First-principles data

When PbIn$_2$S$_4$ (space group Pnma) is calculated with r²SCAN, the rms atomic displacement of lead per Cartesian direction at 298 K is 0.138 Å, the rms atomic displacement of indium per Cartesian direction at 298 K is 0.103 Å and the rms atomic displacement of sulfur per Cartesian direction at 298 K is 0.099 Å.
When Zr$_3$Cu$_4$Si$_6$ (space group I4/mmm) is calculated with r²SCAN, the rms atomic displacement of zirconium per Cartesian direction at 298 K is 0.060 Å, the rms atomic displacement of copper per Cartesian direction at 298 K is 0.075 Å and the rms atomic displacement of silicon per Cartesian direction at 298 K is 0.071 Å.
We ran r²SCAN on La$_4$MgSi$_3$O$_{13}$ (space group P6$_3$) and found that its rms atomic displacement of lanthanum per Cartesian direction at 298 K is 0.071 Å, its rms atomic displacement of magnesium per Cartesian direction at 298 K is 0.089 Å, its rms atomic displacement of silicon per Cartesian direction at 298 K is 0.067 Å and its rms atomic displacement of oxygen per Cartesian direction at 298 K is 0.092 Å.
When PtCrSbO$_6$ (space group P4$_2$nm) is calculated with r²SCAN+U, the rms atomic displacement of platinum per Cartesian direction at 298 K is 0.044 Å, the rms atomic displacement of chromium per Cartesian direction at 298 K is 0.052 Å, the rms atomic displacement of antimony per Cartesian direction at 298 K is 0.048 Å and the rms atomic displacement of oxygen per Cartesian direction at 298 K is 0.073 Å.
When Mg2MnCr3S8 (space group R-3m) is calculated with r²SCAN, the rms atomic displacement of magnesium per Cartesian direction at 298 K is 0.097 Å, the rms atomic displacement of manganese per Cartesian direction at 298 K is 0.089 Å, the rms atomic displacement of chromium per Cartesian direction at 298 K is 0.083 Å and the rms atomic displacement of sulfur per Cartesian direction at 298 K is 0.094 Å.